Calculated properties

compound & space group & theory & n & birefringence \\
\hline
triclinic Pr3AgO6 & P-1, #2 & r²SCAN, of the electrons alone, at long wavelengths & 2.299 & 0.446 \\
tetragonal ZnBe3Te4 & I-42m, #121 & r²SCAN, of the electrons alone & 2.672 & 0.012 \\